Formula & Space group & Case & Functional & Remark & Result \\
\hline
unpassivated, adsorbate-free Si(001) surface, 2×1 & - & reaction GeH4(g) → GeH3* + H* (dissociative adsorption) at the two atoms of one dimer (bare Si and bare Si), surface cell area 2.36 nm² & transition-state theory on HSE06-D3(BJ)//r²SCAN+rVV10 & r2SCAN+rVV10 missed its lab check on barriers & log₁₀ of the first-order rate constant for reaction from the adsorbed state, in s⁻¹, at 800 °C 10.6; log₁₀ of the first-order rate constant for reaction from the adsorbed state, in s⁻¹, at 1000 °C 10.9 \\
hydrogen interstitial (H_i) in amorphous InGaZnO4 & - & model 3 (168 atoms/cell) & HISS & a learned potential made the glass; the activation energy is too high, to judge by measurements; the highest saddle's energy is only estimated & percolation threshold energy for long-range hopping above the most stable site, charge state +1 1.90 eV \\
reaction Ta(N(CH3)2)2(NH3)* → Ta(N(CH3)2)2(NH2)* + H* on N-terminated ε-TaN(10-11) & - & - & rev-vdW-DF2 & this method puts whole depositions too far uphill & Δ_rE for separately adsorbed species -1.19 eV \\
gaseous InMe3(OMe2) & - & name: (dimethyl ether)trimethylindium & ωB97M-V//ωB97X-D3(BJ) & not checked against measurements; the ion is at best metastable & vertical detachment energy of the anion (weakly bound fragments) 1.08 eV \\
BaZnGe & P63/mmc, no. 194 & r²SCAN geometry & LAK + Boltzmann transport with a constant mean free path & not checked against measurements & transverse orbital magnetoresistance ratio averaged over three axes for field times mean free path of 100 T nm 1.5 %; transverse orbital magnetoresistance ratio averaged over three axes for field times mean free path of 1000 T nm 80 %; orbital Δρ/ρ (B ∥ I, three-axis average, Bℓ = 100 T nm) 0.12 %; orbital Δρ/ρ (B ∥ I, three-axis average, Bℓ = 1000 T nm) 3.6 % \\
Ru(0001)-(2×2) with 0.25 ML of O in hcp sites & - & C atom (bonded to H, 2 C and Ru; one of 7 alike) of intact adsorbed Ru(EtCp)2, coverage 0.99 × 10¹⁴ cm⁻² & PBEsol ΔSCF on r²SCAN+rVV10 geometries & its lab check passed, but had no case like this; the hole is probably overscreened in this small cell & E_B(C 1s) (E_F = 0, calibrated to one experimental line) 284.73 eV \\
gas-phase negative ion formation via e⁻ + HfH2Cl2 → HfH2Cl + Cl⁻ & - & - & PBE0-D3(BJ)//ωB97X-D3(BJ) & not checked against measurements & thermochemical reaction threshold ΔE(0 K) 1.95 eV \\
zinc-blende GaP & F-43m & V on Ga's site, neutral, 2 unpaired electrons, 1e20 defects/cm³ & PBEsol (partly with r²SCAN force constants) + T-matrix and Boltzmann transport & the same calculation in r2SCAN missed its lab check; leaves out scattering by the defect's spin or reorientation; from a small supercell, whose images affect the defect strongly & phonon thermal conductivity at 300 K with the defect's mass mismatch but unchanged force constants 87.3 W/mK; lattice thermal conductivity at 300 K with defect scattering from force-constant changes only 60.1 W/mK \\